{"compound": "vacant Cu site in amorphous Cu50Zr50", "system": "sample mean, one value per site", "method": "RPBE on r²SCAN geometries", "remark": "not checked against measurements; a learned potential made the glass; sites were chosen for an easy hop of the host's atom", "vacancy migration barrier via a neighboring Cu atom [eV]": 0.75}